Computed values

- OH-terminated α-cristobalite SiO2(101) with 4.9 single Si-OH groups per nm², band of the torsion of OH bonded to Si (2 modes per cell) at the reacting site before the step Hf-O-H* + SiCl4 → Hf-O-SiCl3* + HCl (earlier: HfCl4 binds at O-H and loses Cl as HCl, then H2O replaces the grafted group's Cl with OH, releasing HCl (three times)), A_cell = 1.6 nm²: PBEsol (remark: not checked against measurements) infrared intensity per cell for polarization perpendicular to the surface 33 km/mol
- clean, 2×1-reconstructed (001) face of silicon, band of the bend of SiH bonded to C and two Si (the 3rd highest in wavenumber of 3 such; one mode per cell) at the reacting site after the step Si2H6(g) → Si2H5* + H* (at the two atoms of one dimer (bare Si and bare C)), A_cell = 2.4 nm²: r2SCAN+rVV10 (remark: not checked against measurements; this method's intensities are noisy on Si and Ge, and weak ones by twofold or more; the product may have lower forms) infrared intensity per cell for polarization perpendicular to the surface 0.0 km/mol
- β-Si3N4(0001) surface terminated with 6.0 NH2 and 6.0 NH per nm², band of the antisymmetric N-H stretch of weakly hydrogen-bonded NH2 bonded to Hf and Si (one mode per cell) at the reacting site before the step N-HfCl3* + NH3 → N-HfCl2(NH2)* + HCl (earlier: HfCl4 binds at N-H and loses Cl as HCl), A_cell = 1.5 nm²: PBEsol (remark: not checked against measurements) infrared intensity per cell for polarization perpendicular to the surface 14 km/mol